DFT results

crystal & symmetry & theory & density of states at the Fermi energy [per eV per atom] \\
\hline
Mg$_2$PdAg & Fm$\bar{3}$m & r2SCAN & 0.32 \\
BaPtP & P2$_1$/c & r2SCAN+rVV10 & 0.037 \\
Yb$_6$RuO$_{12}$ & R$\bar{3}$ & r2SCAN & 0.47 \\
Sr$_2$AgSn$_5$ & I4mm & r2SCAN & 0.49 \\